Computed values

Calculations on InScO₃ (R3, No. 146) with MACE-MPA-0 (machine-learned potential) yield an incompressibility of 129 GPa. With DFT-PBEsol, we obtain for cubic perovskite BiGaO₃ an incompressibility of 190 GPa. Calculations on Pd₂PSb₂Br (P2₁, No. 4) with PET-OMat-S (machine-learned potential) yield an incompressibility of 81 GPa. With PET-OMat-S+D3(BJ) (machine-learned potential), we obtain for NaLi₅Bi₂ (P3m1, No. 156) (at the lattice parameters of NaLi₅Sb₂) an incompressibility of 34 GPa. Calculations on lonsdaleite (carbon) with revPBE yield an incompressibility of 411 GPa. When C (diamond, Fd-3m) is measured, the bulk modulus is 450 GPa. With PET-OMat-S (machine-learned potential), we obtain for Y3Sc2GaN6 (P3m1) an incompressibility of 169 GPa. With PET-OMat-S (machine-learned potential), we obtain for Al2PAs (Cm) an incompressibility of 74 GPa. Calculations on hcp magnesium (hcp (A3) input geometry) with PET-OMat-S (machine-learned potential) yield an incompressibility of 31 GPa. Measurements on it find a bulk modulus of 35.6 GPa (hcp, 298 K, annealed). Calculations on GaSc₃N₄ (P-43m, No. 215) with DFT-PBEsol yield an incompressibility of 153 GPa. Calculations on La₂AgZnSb₄ (P-4m2, No. 115) with PET-OMAD-S (machine-learned potential) yield an incompressibility of 63 GPa. With DFT (r2SCAN), we obtain for GeSi₂ (P3m1, No. 156) (at the lattice parameters of SnSi₂) an incompressibility of 37 GPa. Calculations on Sr₂VTaO₆ (P4/mmm, No. 123) with PET-OMat-S (machine-learned potential) yield an incompressibility of 153 GPa. Calculations on Li₃NbS₄ (P-43m, No. 215) with MACE-MPA-0 (machine-learned potential) yield an incompressibility of 15 GPa. Calculations on CsAgF2 (P4/mmm) with PET-MAD-S 1.6 (machine-learned potential) yield an incompressibility of 39 GPa. Calculations on W₄Nb₃ (C2/m, No. 12) with MACE-MPA-0 (machine-learned potential) yield an incompressibility of 289 GPa. With PET-OMat-S (machine-learned potential), we obtain for NaMnF3 (Pm-3m) an incompressibility of 64 GPa. With r2SCAN+rVV10, we obtain for W₃MoSe₈ (P-6m2, No. 187) an incompressibility of 51 GPa. Calculations on Sr₃TiRu₂O₉ (Cmmm, No. 65) with SevenNet-0 (machine-learned potential) yield an incompressibility of 159 GPa. Calculations on Ge (germanium) with DFT-PBEsol yield an incompressibility of 68 GPa. As measured, it has a bulk modulus of 75.2 GPa (diamond, 300 K). Calculations on simple cubic bismuth with DFT (LDA) yield an incompressibility of 55 GPa. In the lab, Bi (I, R-3m) shows a bulk modulus of 31.5 GPa. With PET-MAD-S 1.6 (machine-learned potential), we obtain for Cr₂MoO₉ (Cmmm, No. 65) an incompressibility of 174 GPa. Calculations on AlN (aluminum nitride) with DFT (LDA) yield an incompressibility of 211 GPa. Measurements on it find a bulk modulus of 210 GPa (wurtzite, derived from measured elastic constants). With DFT-PBE, we obtain for hcp thallium an incompressibility of 27 GPa. Measurements on it find a bulk modulus of 36.6 GPa (piston-cylinder compression). With rigid-ion Morse (force field), we obtain for Ba₃Ti₂SnO₉ (Pmm2, No. 25) (remark: doubtful) an incompressibility of 159 GPa.